First-principles data

We ran r2SCAN on BaCdZn (Imm2) and found that its density is 6.05 g/cm³, its cohesive energy is 1.80 eV/atom and its states at Fermi level is 0.54 per eV per atom. When Cl5PdRb2Tl (Cmmm) is calculated with r2SCAN, the density is 3.98 g/cm³, the energy above competing phases is 28 meV/atom and the cohesive energy is 3.08 eV/atom. When GdGe2Pd (Cmcm) is calculated with r2SCAN, the density is 8.61 g/cm³, the energy above competing phases is 30 meV/atom, the cohesive energy is 4.72 eV/atom and the states at Fermi level is 0.32 per eV per atom. We ran r2SCAN on V4Cr2C3H3 (C2/m) (nonmagnetic calculation) and found that its density is 5.98 g/cm³, its cohesive energy is 4.93 eV/atom and its states at Fermi level is 0.45 per eV per atom.